Computed values

Formula, Symmetry, System, Method, Remark, Result, experimental value
Mg3Zn5Se6Te2, P1, -, LDA, -, mean atomic volume 24.5 Å³ per atom, -
thallium iodide (TlI), -, two-dimensional structure, HSE06, -, valence band maximum below the vacuum level 5.82 eV, -
monoclinic PdTiSi2 (010) surface, "P2_1/m, no. 11", 7.0-Å-thick slab, r2SCAN, -, mean distance to the closest neighbouring atom 2.420 angstrom; slab thickness d between the centres of the outermost atoms 5.683 angstrom; min. internuclear distance 2.316 angstrom, -
Cd2ZnS2Se, Imm2, -, PBE, doubtful: it includes the strain energy of another functional's geometry, formation energy -0.66 eV atom⁻¹, -
cubic yttrium fluoride (YF3), "Pm-3m, no. 221", "substitutional Hf on the Y site, 1/8 substitution", PBE, "doubtful: the moment doesn't fit the electron count, so bands are partly filled on this k-mesh", net spin magnetization integrated over the cell 0.875 μ_B; largest local magnetic moment (spin contribution) 0.512 μ_B, -
rhombohedral indium sulfide (In2S3), "R-3c, no. 167", -, r2SCAN, -, formation energy -0.77 eV atom⁻¹, In2S3 (I41/amd): formation enthalpy = -85 kcal/mol (298 K)
Nb2AlC MAX phase, P63/mmc, "(10-10) surface, 13.5 Å film", r2SCAN, -, vacuum work function 4.02 eV, -
tetragonal GeSn2N4, "I-42d, no. 122", -, SevenNet-l3i5 (machine-learned potential), -, formation energy 0.20 eV atom⁻¹, -